Calculated properties

Si (silicon), F interstitial complexed with an O interstitial, defect charge +1, near-Cs geometry, strictly C1 by PBEsol at r2SCAN's lattice -> average O–Si bond length (2 bonds of the defect O, 64-site supercell, single k-point) 1.658 Å, length of the shortest F–Si bond at the defect center in a supercell of 64 lattice sites with single-k-point sampling 1.745 Å